First-principles data

Q: What does DFT-PBEsol give for ordered Sn<sub>0.5</sub>Si<sub>0.5</sub>O<sub>2</sub> in Cmmm (ε<sub>biax</sub> = +1.5% in the (010) plane) (remark: without LO-TO splitting)?
A: The highest-frequency Γ mode without LO–TO splitting is 800 1/cm.

Task: estimate the optB86b-vdW result for rock-salt NbC in Fm-3m (remark: without LO-TO splitting).
Answer: highest-frequency Γ mode without LO–TO splitting 532 1/cm
Experiment gives it a zone-centre TO phonon of 17 THz, or 567 cm⁻¹ (zone-centre optical mode, TO and LO not distinguished).